At the HSE06 on r2SCAN geometries level, an O atom (bonded to 1 In, 1 Ga and 1 Zn; 2.79 Å from the defect) at interstitial H (charge -1; as a hydroxyl; nearest metals Ga at 2.5 Å, Ga at 2.5 Å, Zn at 2.6 Å, Zn at 3.0 Å and In at 3.3 Å) in amorphous InGaZnO₄ (remark: such values missed their lab check; a learned potential made the glass; it may ionize in a larger cell; metals trap two of the electrons, and in HSE06 such forms are almost never as stable as charge +1; includes a lasting rearrangement of the glass) shows a ¹⁷O quadrupolar coupling constant C_Q of 5.05 MHz. At the transition-state theory on HSE06-D3(BJ)//r2SCAN+rVV10 level, HfI4 adsorbed on a full inhibitor layer of acetic acid (bound by AcOH + OH* → C2H3O2* + H2O; 6.7 per nm²) on non-crystalline HfO₂ with 6.7 surface OH groups per square nanometer (supercell area 1.19 nm², p_gas = 10 Pa) (remark: not checked against measurements; one patch of a glass that a learned potential made; with estimated vibrations) shows a log10 of the fractional coverage of physisorbed or chemisorbed intact molecules in equilibrium with the gas at 250 °C, not counting reactions of 0.0. According to PBEsol ΔSCF on HSE06 geometries, an O atom (bonded to 3 Hf at 1.96 to 2.11 Å; 5.3 Å into the amorphous HfO2 from the interface) in a stack of bilayer of a-La₂O₃ on top of a-HfO₂ (remark: atoms' shifts narrowly missed their lab check; one small model of the interface; includes this model's interface dipole) has an O 1s core-electron binding energy shift (ΔCEBE), with the a-La₂O₃ interior average set to zero of 1.50 eV, an initial-state O 1s core-level shift with respect to the average line position inside the a-La₂O₃ of 1.07 eV and a final-state contribution to the O 1s core-level shift relative to the mean line inside the amorphous La₂O₃ of 0.43 eV. At the ωB97M-V//PBE0-D3(BJ) level, the gas-phase reaction W((CH3)3CN)2(N(CH3)2)2 → W((CH3)3CN)2(CH3NCH2) + HN(CH3)2 (remark: this method missed its lab check on main-group barriers; the saddle lies below the separated products) shows an activation enthalpy ΔH‡ at 298 K, one step of 186.1 kJ mol⁻¹. According to PBEsol on rescaled r2SCAN geometries (VASP), zirconium replacing gallium at the intrinsic stacking fault on the (111) plane in gallium phosphide (GaP) (#216) (q = +1) (remark: not checked against measurements; uncertain by about 0.005 eV from the potential step across the fault) has a dopant segregation energy at the site closest to the fault plane, taken from the side of the polar fault with the lower dopant energy, negative values meaning segregation is favored of -0.148 eV. At the DFT-PBEsol level, an interstitial tantalum atom (Taᵢ) in diamond cubic silicon (in the lowest-lying minimum on its diffusion path) (remark: the same calculation in r2SCAN missed its lab check) shows a P_min (q = +1, E_F at VBM), lowest principal value of the elastic dipole tensor P_ij (P > 0 for expansion) of 3.7 eV, a second-largest principal value of the elastic dipole tensor P_ij at q = +1 with the Fermi level at the valence band edge (positive sign for expansion) of 3.7 eV and a largest eigenvalue of the defect force-dipole tensor at charge +1, with the Fermi level at the valence band edge (positive when the defect expands the lattice) of 4.9 eV. At the DFT-r2SCAN level, tantalum-vacancy-assisted migration of tantalum-site manganese in θ-tantalum nitride (#187) (path: the lowest for long-range travel within one plane) (remark: not checked against measurements) shows a minimum eigenvalue of ΔP_ij = P_ij(saddle) − ⟨P_ij(ground state)⟩, averaged over orientations, P being the elastic dipole tensor (positive for expansion) of 1.6 eV, a middle eigenvalue of ΔP = P_saddle − ⟨P_ground state⟩, with ⟨ ⟩ the average over orientations (positive for lattice expansion) of 2.4 eV and a maximum eigenvalue of the elastic dipole difference P_saddle − ⟨P_gs⟩, with ⟨ ⟩ the average over orientations (positive = expansive) of 15.7 eV. According to optB88-vdW on rev-vdW-DF2 geometries, an ordered monolayer of the sulfonic acid C6H6O3S (R-SO3H → RSO3* + ½ H2, R = phenyl) on pristine Cu(111) (5.21 molecules/nm², 2 per cell) (remark: this kind of calculation missed its lab check; such changes were mostly too negative; noisy by about 0.05 eV) has a ΔΦ of -1.85 eV. At the transition-state theory on r2SCAN+rVV10 level, the reaction Ru(tmm)(CO)3 → Ru(tmm)(CO)2* + CO (Ru(tmm)(CO)3 = tricarbonyl(trimethylenemethane)ruthenium) at a full inhibitor layer of (3-aminopropyl)triethoxysilane (bound by APTES + H* → SiC7H18NO2* + C2H6O; 1.4 per nm²), less one molecule per cell, on non-crystalline SiO₂ with 4.1 surface OH groups per square nanometer (supercell area 1.45 nm², p_gas = 10 Pa) (remark: not checked against measurements; one patch of a glass that a learned potential made; the slab has a lower form; with estimated vibrations) shows a log10 A (s⁻¹), reaction from the adsorbed state, 250 °C of 11.9 and a log10 of the rate constant from the adsorbed state in s⁻¹ at 250 °C of -5.0. Experiment gives Ni4W (I4/m) a = 5.73, c = 3.553 Å (tetragonal b.c., ordered, X-ray diffraction). At the DFT-r2SCAN level, D1a Ni₄W shows an a of 5.682 Å and a c-axis lattice parameter of 3.517 Å. According to DFT-r2SCAN, an O atom (bonded to 3 In; 3.55 Å from the defect) at an O vacancy (charge 0; the missing O was bonded to 1 In and 3 Ga; nearest metals In at 1.8 Å, Ga at 2.0 Å, Ga at 2.3 Å, Ga at 2.3 Å and Zn at 3.5 Å) in amorphous In-Ga-Zn oxide (In:Ga:Zn = 2:3:1) (remark: such values missed their lab check; a learned potential made the glass) has a ¹⁷O quadrupolar coupling constant C_Q of 5.23 MHz and a η (EFG) of 0.21. According to DFT-r2SCAN, cobalt on the hafnium site (Co_Hf) in ordered Hf₀.₅Zr₀.₅O₂ (#7) (μ_tot(q = -2) = 3 μB, μ_tot(q = -3) = 2 μB) (remark: such energies were too low in their lab check) has a vertical optical ionization energy, electron to the conduction band, initial charge state -3 of 1.48 eV. At the r2SCAN-D4//ωB97X-D3(BJ) level, the gas-phase ion-pair dissociation e⁻ + C₂H₅F → CH₃CHF⁺ + H⁻ + e⁻ (parent molecule: fluoroethane) (remark: not checked against measurements) shows an E_th (thermochemical, 0 K) of 11.22 eV. According to scalar-relativistic r2SCAN, a free pair of neutral platinum and bismuth atoms (lowest-energy state found, separate α and β spatial orbitals) has a twice the total spin projection (2S_z) at 1.6 Å of 1, a twice the total spin projection (2S_z) at 1.8 Å of 1, a twice the total spin projection (2S_z) at 2 Å of 1, a twice the total spin projection (2S_z) at 2.2 Å of 1 and a twice the total spin projection (2S_z) at 2.4 Å of 1. According to DFT (LDA), a SrTiO₃–BaTiO₃ perovskite superlattice with (110) orientation (2 and 2 cation planes in turn, stress-free, space group Pc, pseudocubic axes a ≤ b) (remark: not checked against measurements; omits the quantum motion that keeps real SrTiO3 non-polar) has a mean Ti polar displacement along the a axis of 0.058 Å, an avg. Ti polar shift ∥ b of 0.058 Å and an average polar displacement of Ti along c of 0.036 Å. According to collision-limit rate theory on ωB97M-V//ωB97X-D3(BJ), the gas-phase protolysis HfF4 + CH3OH → Hf(CH3O)F3 + HF (remark: this method missed its lab check on rates; no saddle was found, and the real rate may be far lower) has a log10 of an upper bound on the high-pressure-limit rate coefficient in cm³ molecule⁻¹ s⁻¹ at 100 °C of -13.8, a log10 of an upper bound on the high-pressure-limit rate coefficient in cm³ molecule⁻¹ s⁻¹ at 200 °C of -12.9, a log10 of an upper bound on the high-pressure-limit rate coefficient in cm³ molecule⁻¹ s⁻¹ at 300 °C of -12.3 and a log10 of an upper bound on the high-pressure-limit rate coefficient in cm³ molecule⁻¹ s⁻¹ at 400 °C of -11.9. At the HSE06 on r2SCAN geometries level, a Zn atom (bonded to 4 O; 3.33 Å from the defect) at an O vacancy holding one H (charge -1; as H on metal; the missing O was bonded to 1 Ga and 3 Zn; nearest metals Zn at 1.5 Å, Zn at 1.6 Å, Zn at 1.8 Å, Zn at 2.0 Å and Zn at 3.3 Å) in amorphous gallium-zinc oxide (1:2 Ga:Zn) (remark: such values missed their lab check; a learned potential made the glass; metals trap two of the electrons, and in HSE06 such forms are almost never as stable as charge +1) shows a ⁶⁷Zn NMR quadrupolar coupling parameter C_Q of 12.4 MHz. At the DFT-HSE06 level, AlRhLi₂ (#216) (cell and coordinates from the r²SCAN meta-GGA) shows an average Fermi velocity of 10.0 ×10⁵ m/s. At the rev-vdW-DF2 level, BH₂OC(CH₃)(CHC(CH₃)(O)) on Ir(111) (remark: some starts fell apart, so it may be short-lived) shows a ΔE_ZPE upon adsorption of -0.13 eV, a net Bader charge of the adsorbate of -0.35 e, a ΔΦ (after minus before adsorption) at one adsorbate per 1.03 nm² of -1.30 eV and a highest adsorbate normal-mode frequency (harmonic approximation) of 3061 cm-1. According to ωB97M-V//ωB97X-D3(BJ), the gas-phase dissociation CoCp(CO)(PH3) → CoCp(PH3) + CO (remark: not checked against measurements) has a bond dissociation energy at 0 K of 1.03 eV. According to ωB97X-D3(BJ), gaseous WCl3Br2⁻ (triplet, anion of: dibromotrichlorotungsten) has a W partial atomic charge (Hirshfeld) of 0.32 e, a Hirshfeld net atomic charge on each chlorine of -0.20 e, a Hirshfeld net atomic charge on each bromine of -0.36 e, a Hirshfeld atomic spin population of tungsten of 1.58, a Hirshfeld spin population per Cl atom of 0.07 and a Hirshfeld spin population per Br atom of 0.12. According to transition-state theory on rev-vdW-DF2 on r2SCAN+rVV10 geometries, one H2O molecule in hydrogenated amorphous silicon carbonitride (a-SiCN:H, 21 at.% H, Si₄₆N₃₂C₂₆H₂₈ cell) (remark: not checked against measurements; the glass is a bond-switching model; may hold only below about 10^1 Pa; for the intact gas, which may also react with the glass; may be too low, as a cell with no path isn't counted; uncertain by an order of magnitude or more; a real film may be far more permeable; in some cells a lower path may be missing) has a dilute-gas permeability at 25 °C (log10 of the value in mol/(m s Pa), median of 4 cells) of -36.1. According to binary-encounter-Bethe (BEB) theory on Hartree-Fock orbitals with an ωB97M-V threshold, gaseous SCl (name: sulfur monochloride) (remark: not checked against measurements) has a total electron-impact ionization cross section at 70 eV of 6.54 Å², a total electron-impact ionization cross section at 100 eV of 6.21 Å², a total electron-impact ionization cross section at 200 eV of 4.73 Å², a total electron-impact ionization cross section at 500 eV of 2.68 Å² and a total electron-impact ionization cross section at 1000 eV of 1.60 Å². According to harmonic transition-state theory on optB88-vdW//rev-vdW-DF2, the reaction CH3NC(CH2)NCH3* → CH3NCNCH3* + CH2* on Si-terminated CoSi2(111) (remark: the same calculation in rev-vdW-DF2 missed its lab check on barriers; no saddle, as the path falls straight to the products) has a log10 k_fwd (s⁻¹) at 200 °C of 2.2, a log10 k_fwd (s⁻¹) at 300 °C of 4.4, a log10 k_fwd (s⁻¹) at 400 °C of 5.9 and a log₁₀(k_−1/s⁻¹), reverse step, per site with θ = 1 for each reacting adsorbate, T = 300 °C of 3.7.